DFT results

According to BEEF-vdW, Ga2In2SSe3 (R3m) has a hole mass (harmonic mean over directions) of 0.376 m_e.

At the SevenNet-0+D3(BJ) (machine-learned potential) level, Ga4InP3As2 (R3m) shows a lowest optical phonon at the zone centre (negative if imaginary) of 38.53 cm⁻¹.

According to optPBE-vdW, ZnCu2GeTe4 (I-4) (-1.5% (001) biaxial strain) has an energy relative to the unstrained cell of 2.417 meV/atom and a mean in-plane stress, positive in tension of -0.911 GPa.

At the DFT (PBEsol) level, NbAlSrBaO6 (F-43m) shows a static permittivity of 26.9.